Sr2Sn, (001) film, about 10 Å thick, with Eu for the outermost Sr by DFT-HSE06 => E_vac − E_CBM 2.25 eV